DFT results

We ran MACE-MPA-0 (machine-learned potential) on half-Heusler MgNiSb (space group F-43m) and found that its ΔHf is -0.42 eV atom⁻¹.